DFT results

TiHf7O16 (space group P-1) by r2SCAN => bulk modulus K 203 GPa
alpha-Zn2V2O7 (space group C2/c) by r2SCAN => mean refractive index change per unit pressure 17.30 10⁻³ per GPa, max. stress optical coefficient (SOC) 12.54 per TPa, highest AO figure of merit for longitudinal acoustic waves 25.26 10⁻¹⁵ s³/kg, maximum Brillouin figure of merit n⁷p²/(ρv) 698.4 10⁻⁹ m² s/kg
Mg2BaO3 (space group C2/m) by r2SCAN => calculated energy band gap 3.4 eV
Cu2ZnSiSeS3 (space group Cm) by Boltzmann equation in r²SCAN => relative coherence contribution to the lattice thermal conductivity at 300 K (r2SCAN) 1.71 %, max/min LTC anisotropy at 300 K (DFT-r2SCAN + BTE) 1.16, lattice thermal conductivity along the least conductive direction at 300 K (BTE, r2SCAN) 6.37 W m-1 K-1, mode-averaged phonon linewidth normalized by frequency at 300 K with the r2SCAN meta-GGA 2.5 %, BTE-calculated mean phonon thermal conductivity κ_ph at 300 K using the r²SCAN functional 6.73 W m-1 K-1
GaSr2SbO6 (space group I4/m) by r²SCAN with the gap of HSE06, with independent particles => highest principal refractive index n_max (λ → ∞) 1.93, Wemple–DiDomenico oscillator energy 9.7 eV
pyrophanite (manganese titanate) by harmonic phonons (r²SCAN+U, with PBEsol+U's Born charges) => r2SCAN+U frequency of the lowest zone-center optical mode (imaginary reported as negative) 164 cm^-1, ⟨ω_ph⟩ (r2SCAN+U) 358.7 cm^-1, zero-point energy (r2SCAN+U) 66.7 meV atom⁻¹, r2SCAN+U wavenumber of the highest phonon mode 735 cm^-1
MnSn4 (space group I4/mmm), (112) surface by r²SCAN+rVV10 => E_vac − E_F 4.2 eV
MnSr2SbO6 (space group I4/m) by Boltzmann equation in r²SCAN => fraction of the phonon thermal conductivity carried by interband tunneling at 300 K (r2SCAN BTE) 9.06 %, mode-averaged phonon linewidth normalized by frequency at 300 K with the r2SCAN meta-GGA 2.9 %